At the DFT (r2SCAN) level, Si substituting for Co at the Σ11 (113)[1-10] symmetric tilt grain boundary in fluorite CoSi2 (solute coverage 1.07 atoms/nm²) (remark: the solute's site lies off the boundary plane) shows a shortest Si-Co distance of 2.22 Å, a shortest Si-Si distance of 2.31 Å and an expansion normal to the boundary, relative to the clean one of 0.07 Å.